Compound, Space group, Method, Result
rhombohedral TiRhCu2O6, R-3m, r²SCAN, largest atomic moment 0.79 μB; magnetisation 0.00 T; size of the spin polarisation at Fermi level 0.00 %; lead of parallel spins over the best other order -8 meV per magnetic atom
tetragonal Fe2BaGe2, I4/mmm, r²SCAN, density 6.04 g/cm³; cohesive energy 4.06 eV/atom; states at Fermi level 0.162 per eV per atom
hexagonal OsRe4WC3, P-6m2, r²SCAN, energy of formation -0.08 eV/atom
monoclinic Sn4Ba3Ge2, C2/m, r²SCAN, shear modulus 24 GPa; Young's modulus 59 GPa